Calculated properties

Q: What does SCAN+rVV10 give for BiInS3 (space group Cmc2_1)?
A: The electron effective mass is 0.58 m0.

Task: estimate the DFT (PBEsol) result for Na2TlPO4 (space group I-42m).
Answer: electron effective mass 0.66 m0